Simulation summary

Hg$_{2}$AlGa$_{3}$Se$_{4}$ (space group No. 8) by r²SCAN -> polycrystalline longitudinal elastic wave velocity v$_{l}$ 2.458 km/s, isotropic aggregate V$_{S}$ 1.381 km/s, Debye temperature (elastic) 151.1 K
Ti6PdSb (space group Pm-3) by PET-OMat-S (machine-learned potential) -> polycrystalline longitudinal elastic wave velocity v$_{l}$ 5.581 km/s, isotropic aggregate V$_{S}$ 2.945 km/s, Debye temperature (elastic) 381.7 K
B$_{5}$P$_{2}$AsBiSb (space group No. 1) by HSE03 -> polycrystalline longitudinal elastic wave velocity v$_{l}$ 7.065 km/s, isotropic aggregate V$_{S}$ 4.542 km/s, Debye temperature (elastic) 607.9 K
Rb2LaOsO6 (space group Fm-3m) by MACE-MPA-0 (machine-learned potential) -> polycrystalline longitudinal elastic wave velocity v$_{l}$ 5.160 km/s, isotropic aggregate V$_{S}$ 2.746 km/s, Debye temperature (elastic) 361.7 K
MnRhPtAl (space group F-43m) by PET-OMat-S (machine-learned potential) (remark: doubtful: the cell is unstable against strain in DFT) -> polycrystalline longitudinal elastic wave velocity v$_{l}$ 4.475 km/s, isotropic aggregate V$_{S}$ 1.718 km/s, Debye temperature (elastic) 239.2 K
FeRhCu$_{2}$ (space group No. 119) by GGA-PBEsol -> polycrystalline longitudinal elastic wave velocity v$_{l}$ 5.458 km/s, isotropic aggregate V$_{S}$ 2.724 km/s, Debye temperature (elastic) 396.9 K
Ta5VCr2 (space group I4/mmm) by r²SCAN -> polycrystalline longitudinal elastic wave velocity v$_{l}$ 4.258 km/s, isotropic aggregate V$_{S}$ 1.527 km/s, Debye temperature (elastic) 205.8 K
CdKP₂Rb₃ (space group R3m, #160) by GGA-PBEsol -> polycrystalline longitudinal elastic wave velocity v$_{l}$ 2.979 km/s, isotropic aggregate V$_{S}$ 1.600 km/s, Debye temperature (elastic) 157.9 K
Sr$_{3}$CaPd$_{4}$Ag$_{4}$ (space group No. 25) by GGA-PBEsol -> polycrystalline longitudinal elastic wave velocity v$_{l}$ 3.955 km/s, isotropic aggregate V$_{S}$ 2.031 km/s, Debye temperature (elastic) 247.0 K
MnIrCoAl (space group No. 216) by SevenNet-0 (machine-learned potential) -> polycrystalline longitudinal elastic wave velocity v$_{l}$ 4.903 km/s, isotropic aggregate V$_{S}$ 1.875 km/s, Debye temperature (elastic) 269.1 K
ScTi$_{5}$Co$_{6}$ (space group No. 71) by GGA-PBEsol -> polycrystalline longitudinal elastic wave velocity v$_{l}$ 5.992 km/s, isotropic aggregate V$_{S}$ 2.911 km/s, Debye temperature (elastic) 414.1 K
ordered Ti$_{4}$Al$_{2.5}$Ga$_{0.5}$ (space group No. 71) by GGA-PBEsol -> polycrystalline longitudinal elastic wave velocity v$_{l}$ 7.606 km/s, isotropic aggregate V$_{S}$ 4.727 km/s, Debye temperature (elastic) 618.7 K
HfTiIr$_{4}$Ga$_{2}$ (space group No. 65) by HSE -> polycrystalline longitudinal elastic wave velocity v$_{l}$ 5.080 km/s, isotropic aggregate V$_{S}$ 2.749 km/s, Debye temperature (elastic) 371.4 K
HfVO$_{4}$ (space group No. 47) by GGA-PBEsol -> polycrystalline longitudinal elastic wave velocity v$_{l}$ 6.950 km/s, isotropic aggregate V$_{S}$ 3.617 km/s, Debye temperature (elastic) 538.8 K
Zn$_{2}$VO$_{4}$ (space group No. 12) by GGA-PBEsol -> polycrystalline longitudinal elastic wave velocity v$_{l}$ 5.273 km/s, isotropic aggregate V$_{S}$ 2.643 km/s, Debye temperature (elastic) 394.9 K
FeCoPt6 (space group Fm-3m) by MACE-MPA-0 (machine-learned potential) -> polycrystalline longitudinal elastic wave velocity v$_{l}$ 4.578 km/s, isotropic aggregate V$_{S}$ 2.309 km/s, Debye temperature (elastic) 313.7 K